Simulation summary

According to r2SCAN, CaSnSe<sub>2</sub> (P4/mmm) (remark: doubtful) has an energy of mixing from SnSe and CaSe in the Fm-3m structure of -3.243 meV/atom.